Simulation summary

[HSE06+D3(BJ)] Al2 Ga1 In2 P5 [R3m, No. 160], (11-20) surface plane, film 8.0 angstroms in thickness: theoretical band gap = 2.10 eV
[HSEsol] MgO [Fm-3m], (001) surface, 12.6 Å film: theoretical band gap = 5.08 eV [experimental value: bulk MgO (magnesia, Fm-3m): band gap 7.8 eV]
[hybrid DFT (HSE06)] Se1 Te1 W1 [P63mc, No. 186]: theoretical band gap = 1.12 eV
[hybrid DFT (HSE06)] In2Ga2AlSb5 [R3m], (11-20) surface, 4.5 Å film: theoretical band gap = 1.70 eV
[DFT-PBEsol] O6 Sr2 Ti1 Zr1 [I4/m, No. 87]: theoretical band gap = 2.68 eV
[GW (G0W0 from PBEsol)] O8 Si1 Sn1 Ti1 Zr1 [P-1, No. 2]: theoretical band gap = 3.36 eV
[PBEsol+D3] In2GaAlAs4 [Cm]: theoretical band gap = 0.32 eV
[DFT-PBE] Cu2 Hf1 Sc1 [P4/mmm, No. 123], (110) surface plane, film 11.3 angstroms in thickness: theoretical band gap = 0.00 eV
[r²SCAN+D3(BJ)] InAlO3 [R32]: theoretical band gap = 3.31 eV
[DFT-PBEsol] copper (Cu), (0001) slab, film thickness ~8 Å: theoretical band gap = 0.00 eV
[DFT-PBEsol] Mo1 Nb1 Si6 W1 [Fmm2, No. 42], (100) surface plane, film 9.1 angstroms in thickness: theoretical band gap = 0.00 eV
[PBE0+D4] IGZO (InGaZnO4) [R3m, No. 160]: theoretical band gap = 3.48 eV [experimental value: InGaZnO4 (phase not stated): band gap 3.4 eV]